- antiphase boundary on (1 1 0) with displacement vector 1/2[1 -1 0] in L12 Al3Li: r2SCAN + Landauer transport (remark: this method missed its lab check on pure metals' clean boundaries) specific resistance 0.191 fΩ m², mean electron reflection probability 15.0 %, Landauer conductance per area 0.7858 ×10¹⁵ S/m²
- surface reaction CHCHCHCCH(ads) + O(ads) → CHCCHCHC(ads) + OH(ads) on Ru(10-11): optB88-vdW//rev-vdW-DF2 (remark: the same calculation in rev-vdW-DF2 missed its lab check) activation barrier from the separately adsorbed reactants 1.17 eV
- the aqueous cleavage of the Si-N bond of Si(NHSiH3)(OSiH3)(OH)-NHSiH3 (a cluster model of silicon oxynitride) by OH⁻, 3 further explicit waters, etchant at 1 mol/L, associative path: ωB97M-V/SMD//B3LYP-D4 (remark: this method missed its lab check; ωB97M-V's Si-N barriers are far below those from measured etch rates) Gibbs energy barrier at 25 °C (largest rise from the reactants or any minimum reached first) 39.8 kJ/mol, log10 of the Eyring rate per bond in s⁻¹ (25 °C, 1 mol/L of etchant) 5.8, log10 of the second-order Eyring rate constant per bond in L mol⁻¹ s⁻¹ (25 °C, dilute limit) 5.9
- rutile TiO2 with 1 Be for Ti and 2 interstitial H in 8 formula units, lowest arrangement found, stress-free, space group P1, the ideal rutile cell's axes a ≤ b: r2SCAN+rVV10 (remark: not checked against measurements; the rutile cell is partly reconstructed; the cell is polar, so this may be a frozen ferroelectric's response; undoped rutile TiO2 comes out much too soft; includes local shifts around the defects) ionic polarization from formal charges 16.4 μC/cm²
- Os<sub>2</sub>B<sub>3</sub> (osmium boride) [#194], r2SCAN lattice parameters and atomic positions: r²SCAN ballistic conductance per area (across the (0001) plane) 0.278 ×10¹⁵ S/m², ballistic conductance per area (across the (10-10) plane) 0.489 ×10¹⁵ S/m², ballistic conductance per area (across the (11-20) plane) 0.523 ×10¹⁵ S/m², ballistic conductance per area (across the (10-11) plane) 0.488 ×10¹⁵ S/m²
- Hf<sub>0.5</sub>Zr<sub>0.5</sub>O<sub>2</sub> (polar orthorhombic Pca2₁) doped with Ca on 3.12% of the cation sublattice and charge-balanced by vacancies on 1.56% of O sites, (001) film, 0% biaxial strain, Zr<sub>16</sub>Hf<sub>15</sub>CaO<sub>63</sub> SQS cell, homogeneous polarization switching via the tetragonal phase: r²SCAN (remark: not checked against measurements) switching barrier 49.7 meV per formula unit, energy of the reversed state relative to the start, with the dopants left in place 16.6 meV per formula unit, spontaneous polarization (half the charge switched along c) 47.2 μC/cm²
- 4H-CSi, Ag at the C position, at the 2b Wyckoff position with 4 Si nearest neighbours, average distance 1.88 Å: DD-RSH-CAM distance from the Ag atom to its nearest neighbour, Si (charge 0) 2.32 Å, displacement of the Ag atom from the lattice site (charge 0) 0.44 Å, distance from the Ag atom to its nearest neighbour, Si (charge -1) 2.29 Å, displacement of the Ag atom from the lattice site (charge -1) 0.37 Å
- gaseous CoI(CO)⁻, doublet, anion of: carbonyliodocobalt: ωB97X-D3(BJ) Co-I distance 2.485 Å, Co-C distance 1.689 Å, C-Co-I angle 180 degrees
- product complex of the gas-phase ligand exchange Pt(CH3)3Cp + AlH3 → PtH(CH3)2Cp + AlH2(CH3), multiplicity = 1: ωB97X-D3(BJ) Pt-C distance (bond that the reaction breaks) 3.94 Å, Pt-C Mayer bond order (bond that the reaction breaks) 0.00, Al-H distance (bond that the reaction breaks) 2.06 Å, Al-H Mayer bond order (bond that the reaction breaks) 0.17, Pt-H distance (bond that the reaction forms) 1.56 Å, Pt-H Mayer bond order (bond that the reaction forms) 0.70
- dissociative ionization of gaseous Zn(SH)<sub>2</sub> to Zn(SH)⁺ + SH + 2e⁻ by electron impact: PBE0-D3(BJ)//ωB97X-D3(BJ) (remark: not checked against measurements) thermochemical threshold energy at 0 K 11.71 eV
- the aqueous equilibrium [SnF2(OH)4]²⁻ + HF ⇌ [SnF3(OH)3]²⁻ + H2O: r2SCAN-D4/SMD//B3LYP-D4 with no outer waters (remark: not checked against measurements, and ωB97M-V/SMD's mean absolute error on binding constants is 8.1 log units) log10 of the equilibrium constant at 25 °C 10.5
- NH<sub>2</sub>/NH-terminated amorphous Si<sub>3</sub>N<sub>4</sub> (4.3 NH<sub>2</sub>/nm², 4.3 NH/nm²), reaction C6H5S* + H* → PhSH at a full inhibitor layer of benzenethiol (bound by PhSH + NH2* → C6H5S* + NH3; 3.4 per nm²), surface cell area 1.16 nm²: transition-state theory on optB88-vdW//r2SCAN+rVV10 (remark: r2SCAN+rVV10 missed its lab check on layers' densities and losses; from a constrained structure, not a true saddle; its edge-sharing tetrahedra may be unusually reactive; one patch of a glass that a learned potential made; the loss may only thin the layer; the slab has a lower form; with estimated vibrations) log10 of the net rate per site in s⁻¹, ignoring competing reactions (150 °C) -24.6, log10 of the net rate per site in s⁻¹, ignoring competing reactions (250 °C) -16.3, log10 of the net rate per site in s⁻¹, ignoring competing reactions (350 °C) -10.7, log10 of the net rate per site in s⁻¹, ignoring competing reactions (450 °C) -6.7